Computed values

Compound & Symmetry & Theory & Remark & Energy relative to the I4/m order [meV/atom] \\
\hline
Sr2HfZrO6 & P4/mcc, tetragonal & DFT (PBE) & doubtful: it includes the strain energy of another functional's geometry & 0.169 \\